Ti2ThCu2O7 (100) surface (space group Cmcm) by r2SCAN meta-GGA -> specific surface energy 0.30 J m-2
TlGa5O6H6F12 (101) surface (space group P-1) by r2SCAN meta-GGA -> specific surface energy 0.55 J m-2
Os2Mn3Si (132) surface (space group Immm) by r2SCAN meta-GGA -> specific surface energy 2.18 J m-2
ordered Hf0.5Zr0.5OsIrAl (100) surface (space group P-4m2) by r2SCAN meta-GGA (remark: may be polar) -> specific surface energy 2.56 J m-2
PtIrMo2 (100) surface (space group Pmma) by r2SCAN meta-GGA -> specific surface energy 2.59 J m-2
NaLiMg2Zn2Al2Te8 (space group P-4), (110) surface by r2SCAN meta-GGA (remark: may be polar) -> specific surface energy 0.40 J m-2
In2Zr (001) surface (space group I41/amd) by r2SCAN meta-GGA -> specific surface energy 1.10 J m-2
ordered Sn0.75Ge0.25Te (21-31) surface (space group R3m) by r²SCAN+rVV10 -> specific surface energy 0.40 J m-2
Ta2C (space group R-3m), (0001) surface by r2SCAN meta-GGA -> specific surface energy 2.50 J m-2
tungsten dioxydifluoride (10-11) surface (space group R3c) by r²SCAN+rVV10 -> specific surface energy 0.41 J m-2
Al2Mg25O28 (10-14) surface (space group R-3m) by r2SCAN meta-GGA -> specific surface energy 1.58 J m-2
PdSbO4 (110) surface (space group I41md) by r2SCAN meta-GGA -> specific surface energy 1.12 J m-2
Ti3Bi3O11 (111) surface (space group Pn-3) by r2SCAN meta-GGA -> specific surface energy 0.85 J m-2
TlAuPd2 (212) surface (space group P4/mmm) by r2SCAN meta-GGA -> specific surface energy 1.06 J m-2
magnesium bismuthate (0001) surface (space group P-31m) by r2SCAN meta-GGA -> specific surface energy 0.04 J m-2
ordered CsSn0.5Ge0.5Br3 (01-15) surface (space group R3) by r²SCAN+rVV10 -> specific surface energy 0.19 J m-2